DFT results

tetragonal ScPtCo2 in No. 123 (at 10 GPa) was studied in HSE06 (remark: without LO-TO splitting), where its maximum zone-center phonon frequency (no LO-TO splitting) equals 295 cm-1.
Within LDA, Cl in Fmmm (at 2 GPa) is found to have a frequency of the lowest Γ-point optical mode (negative values denote imaginary frequencies) of 16.70 cm-1.
hexagonal Au3Al in No. 187 was studied in HSE06, where its V/N equals 17.1 A^3/atom.
monoclinic TiNb3S8 in No. 12 was studied in rVV10, where its bulk modulus B0 equals 47 GPa.
Within HISS+SOC, trigonal Hf3TiSe5Te3 in No. 156 is found to have a computed bandgap of 0.00 eV.
Y2ZnGeO6 in R3 was studied in SevenNet-0 (machine-learned potential) (remark: without LO-TO splitting), where its maximum zone-center phonon frequency (no LO-TO splitting) equals 616 cm-1.
Within PET-OMat-S (machine-learned potential), WRuIr2 in I-4m2 is found to have a bulk modulus B0 of 317 GPa.
Within mBEEF, Sn2OBr2 in C2/m is found to have a conduction-band effective mass of 0.55 m_e.
Within r2SCAN, wurtzite-derived Mg2SbN3 in No. 36 (-2.4% uniaxial strain along [001], other dimensions held) is found to have a computed smallest direct gap of 2.005 eV.
TiTaWCu in F-43m was studied in HSE06, where its ΔHf equals 0.10 eV per atom.
CsRbAlInO4 in P2/m was studied in PBEsol, where its conduction-band effective mass equals 0.33 m_e.
MgMnSi in P4/nmm was studied in vdW-DF-cx (remark: not the ground state; doubtful: it includes the strain energy of another functional's geometry), where its ΔHf equals -0.23 eV per atom.